First-principles data

According to HSEsol, the Zr2Ni2Sn (100) surface [P4_2/mnm] (3.5 Å film) has a work function Φ of 3.77 eV.
According to HISS+SOC, the Ba4SnP (101) surface [P4/mmm] (13.7 Å film) has a work function Φ of 1.68 eV.
According to r2SCAN, a (010) film of Cr2B (about 7 Å thick, with Mo for the outermost Cr) (remark: doubtful) has a work function Φ of 3.60 eV.
At the r2SCAN level, the (100) surface of CuClI [P-1] (12.1 Å film) shows a work function Φ of 6.21 eV.